Computed values

Compound	Space group	Theory	Remark	E_f [eV atom⁻¹]
orthorhombic ordered Nb0.5Ta0.5Si2	F222	PBE+SOC	doubtful: it includes the strain energy of another functional's geometry	-0.5
tetragonal O5 Ti1 W1	I4mm	PBEsol	-	-2.4
Ni6MoSi6	P6/mmm	PBEsol	-	-0.6
monoclinic As3 Ga4 In4 P5	Cm	PBE+D3(BJ)	-	-0.2
hexagonal Cu1 Rh1	P63/mmc	PET-OMat-S (machine-learned potential)	-	0.1
monoclinic Ba1 O6 Sn3 Sr2	C2	revPBE	-	-1.8
MgMn4S6	R-3	PBEsol	-	-0.7
Ti3CrMo2N6	P-6	PBEsol	-	-1.1
rhombohedral Pb1 S2 Sn1	R-3m	PBE	-	-0.5
rhombohedral Ge1 Mg1 O6 Si2	R3	TPSS	doubtful: it includes the strain energy of another functional's geometry	-2.4
trigonal La1 Lu2 O6 Y1	P-3m1	PBE	-	-3.5
Co2PtGe	Fm-3m	PBE	-	0.0
tetragonal Ba2 Hf1 O6 Re1	P4/mmm	rSCAN	doubtful: it includes the strain energy of another functional's geometry	-2.9
rhombohedral Pb7 Pt4 Sb1	R3	PET-MAD-S 1.6 (machine-learned potential)	-	-0.2
rhombohedral Al1 O6 Y3	R3	PBEsol	doubtful: it includes the strain energy of another functional's geometry	-3.4
VNbS4	I-4m2	PBEsol	-	-0.8
rhombohedral Au1 Cl6 Li1 W1	R3	LDA	doubtful: it includes the strain energy of another functional's geometry	-1.0
rhombohedral Ge1 Sb2 Se4	R3m	rVV10	-	-0.2
cubic K2 Nb1 O6 V1	Fm-3m	r2SCAN	-	-2.6
tetragonal C1 Ge1 Si2	P-4m2	PBE	-	0.3
monoclinic Pb7 Se6 Te1	C2/m	r2SCAN	doubtful: it includes the strain energy of another functional's geometry	-0.7
tetragonal Al5 Cu1 Mo1 W1	P4/mmm	SevenNet-l3i5 (machine-learned potential)	-	-0.2
orthorhombic LiH2AlCO5	Imma	LDA	-	-2.2
monoclinic C3 Si2 Sn5	Cm	PBEsol	-	0.6